compound; symmetry; case; functional; remark; result
O at the Mo(110)/Si-terminated 3C-SiC(111) coincidence interface; -; one solute atom per 0.84 nm², matched at 6:5 surface cells, rotated by 19.5°, SiC strained by 2.3% and 0.2%; DFT (r2SCAN); "this method missed its lab check; an idealized interface, with no sites tried inside the SiC"; "effect of solute on work of separation, per solute atom, Rice-Wang (positive = cohesion-enhancing, negative = embrittling), Mo-side fracture surface carrying the solute -1.87 eV; change in ideal work of separation per area, solute remaining on the Mo surface -0.36 J/m²"
the gas-phase dissociation SiFBr2⁺ → SiBr2⁺ + F; -; -; ωB97M-V//ωB97X-D3(BJ); not checked against measurements; dissociation energy D_0 5.94 eV
polar orthorhombic (Pca21) HfO2 with Sc on 3.12% of the cation sites and F on 1.56% of the anion sites; -; stress-free, one quasi-random Hf31ScO63F cell, uniform polarization reversal with the polar and spacer layers swapping roles; r²SCAN+rVV10; not checked against measurements; "relative energy of the reversed state (initial state = 0, dopants not redistributed) 16.3 meV per formula unit; P_sp (half the switching charge along c) 52.8 μC cm⁻²"
gaseous Zr(SiCl3)Cl3; -; name: trichloro(trichlorosilyl)zirconium; ωB97X-D3(BJ); -; "Hirshfeld charge on Zr 0.56 e; Hirshfeld charge on the trichlorosilyl ligand -0.14 e; net Hirshfeld charge on each monatomic Cl ligand of the central Zr -0.14 e"
wurtzite AlN containing 33.3 at.% gadolinium relative to total cations; -; (0001) film at 0% biaxial strain, one quasi-random Al32Gd16N48 cell, single domain; DFT (r2SCAN); not checked against measurements; "e33 1.75 C m⁻²; e31 -0.75 C m⁻²; e15 -0.44 C m⁻²; effective e31 of a clamped film -1.61 C m⁻²"
polar orthorhombic (Pca21) ZrO2 with Gd on 6.25% of the cation sites and compensating vacancies on 1.56% of the O sites; -; (111) film at -1% biaxial strain, one quasi-random Zr30Gd2O63 cell, uniform polarization reversal with the polar and spacer layers swapping roles; DFT-PBEsol; not checked against measurements; "ΔE_sw (switching barrier) 21.4 meV per formula unit; relative energy of the reversed state (initial state = 0, dopants not redistributed) 10.1 meV per formula unit; P_sp (half the switching charge along c) 50.1 μC cm⁻²"
otherwise H-covered Ge(001)-2×1; -; reaction Cl* + H* → HCl(g) (recombinative desorption) with one atom from each of two neighbouring top atoms that aren't dimerised (GeH-Cl and SnH-H), 2.56 nm² cell; rev-vdW-DF2//r²SCAN+rVV10; "r2SCAN+rVV10 missed its lab check on barriers; a lower path may exist"; "E_a 1.37 eV; reverse reaction barrier relative to the adsorbed product state 1.27 eV"
Pt8Ti; I4/mmm; averaged over orientations, single crystal with fully diffuse surfaces; PBEsol + a Boltzmann size-effect model; "not checked against measurements; its bulk resistivity comes from a calculation that missed its lab check"; "ρ_film (5 nm, 295 K) 18.7 μΩ cm; ρ_film (10 nm, 295 K) 14.8 μΩ cm; ρ_film (20 nm, 295 K) 12.7 μΩ cm; ρ_film (50 nm, 295 K) 11.5 μΩ cm"
indium monophosphide (InP); F-43m; glide on (111) with slip vector 1/2[1-10], in the shuffle set, under 2% tensile biaxial strain in the plane; PBEsol on r²SCAN geometries; not checked against measurements; unstable stacking-fault energy, also relaxed sideways 840 mJ/m²
aluminium arsenide (AlAs); -; cobalt substituting for aluminum, with the pure elements as reservoirs; hybrid DFT (HSE06); "a hybrid suits this metal reservoir poorly; not checked against measurements"; "formation energy with the Fermi level at midgap 1.14 eV; stable charge state q at midgap E_F -1 e; defect formation energy at the valence band maximum (q = 0) 1.82 eV; defect formation energy at the valence band maximum (q = -1) 2.18 eV"
monoclinic hafnium(IV) oxide; -; sulfur substituting for oxygen, on the O site with 3 Hf neighbours at a mean 2.08 Å, net spin 0 μB at charge +2 and 1 μB at charge +1; DFT (r2SCAN); "it has rearranged away from the named sites; one charge is never the lowest (negative U); the host also self-traps holes; such energies were too low in their lab check"; vertical excitation energy from the VBM to the defect level, initial charge state +2 3.82 eV
α-cristobalite SiO2(101) with 4.9 single silanols per nm²; -; "reaction La-O-H* + HfCl4 → La-O-HfCl3* + HCl (next cycle's ligand exchange; following O-H* + LaCp3 → O-La(C5H5)2* + CpH and then O-La(C5H5)2* + H2O → O-La(C5H5)(OH)* + CpH and then O-La(C5H5)(OH)* + H2O → O-La(OH)2* + CpH; the grafted La is bonded to two O and two OH of the surface), 1.63 nm² cell"; transition-state theory on r²SCAN+rVV10; "this method missed its lab check on barriers; a higher saddle may lie on the way; a lower path may exist; other bonds change too; the products lie above the transition state; the reference surface relaxed to a lower form"; "log₁₀ of the first-order rate constant for reaction from the adsorbed state, in s⁻¹, at 100 °C -12.0; log₁₀ of the first-order rate constant for reaction from the adsorbed state, in s⁻¹, at 200 °C -6.6; log₁₀ of the first-order rate constant for reaction from the adsorbed state, in s⁻¹, at 300 °C -3.1; log₁₀ of the first-order rate constant for reaction from the adsorbed state, in s⁻¹, at 400 °C -0.7"
a-Si3N4 (4.3 F nm⁻², 4.3 NH nm⁻²); -; etch step (*N)3SiF + HF(g) + H2O(g) → (*N)2SiF2 + *NH + H2O(g) (HF breaking the Si-N back bond, with H2O as the proton's relay), at the Si that starts bonded to F at 1.58, N at 1.73, N at 1.77 and N at 1.80 Å, whose 1.77 Å bond breaks, 1.16 nm² cell; r²SCAN+rVV10; "not checked against measurements; a better way to the gas may need less; its edge-sharing tetrahedra may be unusually reactive; one patch of a glass that a learned potential made; one site of one small amorphous model; the surface is metastable, as it has a lower form"; E_des of the gaseous product 0.41 eV
cubic diamond (carbon); -; hydrogen interstitial defect paired with a monovacancy, charge 0, spin 3/2, about C3v symmetry, nucleus: C with 4 C at 1.53 to 1.55 Å, 2.39 Å from the atom with the most spin, mean of 9 alike; r²SCAN on HSE06 geometries; "a state with opposed spins is lower; not HSE06's ground state; in a test radical the isotropic part was over 25% off the all-electron value"; "isotropic ¹³C hyperfine coupling constant 13.3 MHz; ¹³C anisotropic hyperfine parameter b (A∥ = a + 2b) 1.99 MHz"
a 6-atom Mo cluster on bare Si(100), with buckled dimers (p(2×2)); -; lowest form found, unreacted with the surface; HSE06+D3(BJ)//r²SCAN+rVV10; "the same calculation in r2SCAN+rVV10 missed its lab check; may include a change of the surface itself; an atom lies within the surface; rests on an intact structure that is metastable against reacting with the surface; the program warned about an electronic state"; "E_b/n relative to isolated adatoms (positive = attractive) 0.87 eV; average binding energy per atom of the supported cluster, free-atom reference (positive = bound) 4.63 eV; energy to split into supported clusters of 4 and 2 atoms 0.33 eV"
GaBaGe; P6_3/mmc; r2SCAN structure; hybrid DFT (HSE06); -; mean Fermi velocity v_F 5.31 ×10⁵ m/s